{"formula": "Mg2ZnO3", "sg": "Pmmm", "xc": "r2SCANh", "calculated min. direct gap [eV]": 4.329}